Crystal, Symmetry, Case, Theory, Calculated band-gap energy [eV], expt.
Cr3InO4Cl4, #25, "2D sheet, 1L", r²SCANh, 2.98, -
LiAlO2, P41212, "(001) surface, 7.9 Å film", PBE, 3.75, -
AuCuSb2, P-3m1, "(10-10) surface, 3.8 Å film", PBEsol, 0.00, -
Ta2O5, #65, "(010) slab, 13.0 Å thick layer", LDA, 0.83, bulk Ta2O5 (phase not stated): band gap 4.0 eV (approximate)
AlGaInP3, #8, "(010) slab, 3.9 Å thick layer", LDA, 1.96, -
WMo, -, "(001) film, about 13 Å thick ({110} on the underlying cubic axes), with Nb for the outermost Mo", WC, 0.00, -
SnCdSrH2, #156, "(11-20) slab, 7.1 Å thick layer", r²SCAN, 0.89, -
Bi2Na2S3Te, #8, "(010) slab, 4.2 Å thick layer", PBE0@PBE, 3.50, -
AgS, #15, "(010) slab, 6.4 Å thick layer", PBEsol, 0.00, -
Be2TeSe, #115, -, PBE0@PBE, 3.20, -
BSb, #216, -, PBEsol, 0.69, -
PtZrGe2, #31, -, SCAN, 0.00, -